Simulation summary

| formula | symmetry | system | theory | remark | magnetic moment [μB/atom] |
|---|---|---|---|---|---|
| scheelite gadolinium niobate | - | +2.4% biaxial strain in the (001) plane, other dimensions held | PBEsol | - | 1.17 |
| CoIr₂W | Amm2, No. 38 | - | PBEsol | - | 0.12 |
| AuRhMn | P4/nmm, No. 129 | - | rMS-RPBEl | - | 1.30 |
| Fe4Pt3Mn | Pmmm | - | AM05 | - | 2.00 |
| CrBaS₂ | P4/nmm, No. 129 | +3% biaxial strain in the (001) plane | TM | - | 1.00 |
| PdPtCo₆ | P4/mmm, No. 123 | +2.4% uniaxial strain along [110] | r2SCAN-L | - | 1.42 |
| Hf6ZrTiP2 | P4/mmm | - | LDA | - | 0.00 |
| FeMnTi₂ | Fm-3m, No. 225 | - | LDA | - | 0.05 |
| Pt₇Fe₂ | Fmmm, No. 69 | - | r²SCAN | - | 1.05 |
| Nb3VO8 | Pmmm | - | r²SCAN | - | 0.27 |
| CrSbS₂ | C2/m, No. 12 | - | PBEsol | doubtful: it relaxed to a cell whose proportions differ from the given one's by over 8% | 0.00 |
| Zr4Co3NiSi4 | I-42m | +0.5% biaxial strain in the (001) plane | r²SCAN | - | 0.25 |